Simulation summary

| Compound | Space group | Case | Theory | Remark | γ_surf [J/m2] |
|---|---|---|---|---|---|
| (100) Fe7Ga surface | P4/mmm | - | r2SCAN | - | 2.30 |
| (103) Ba3In2O5ClF surface | I4mm | - | r2SCAN | may be polar | 0.82 |
| (010) InAl2N3 surface | Cmc21 | - | r2SCAN+rVV10 | - | 2.23 |
| BaCuP | P63/mmc | (20-23) surface | r2SCAN | - | 0.74 |
| (20-23) Fe3Al2Ge surface | P63/mmc | - | r2SCAN | - | 1.65 |
| (11-22) Zr3Tc2Tl surface | P-3m1 | - | r2SCAN | - | 1.84 |
| (221) Ni2ZrAl surface | Fm-3m | NM calculation | r2SCAN | - | 2.07 |
| (011) Ce3Bi2S surface | Immm | - | r2SCAN | - | 0.77 |
| Cu2AlBO4 | I-4 | (101) surface | r2SCAN | - | 0.74 |
| (211) Pb15SnTe16 surface | Im-3m | - | r2SCAN | - | 0.32 |
| (102) ScPd7Si2 surface | I4/mmm | - | r2SCAN | - | 1.61 |
| K3Bi2I6Br3 | P-3m1 | (10-11) surface | r2SCAN+rVV10 | perhaps lowered by a distortion | 0.16 |
| Sr2HfS4 | Pbca | (100) surface | r2SCAN | - | 0.56 |
| (100) LuPt2Si surface | Pnma | - | PBEsol | - | 1.82 |
| (0001) LiBaP surface | P63/mmc | - | r2SCAN | - | 0.70 |
| (112) Cu2BeSnTe4 surface | I-42m | - | r2SCAN | - | 0.36 |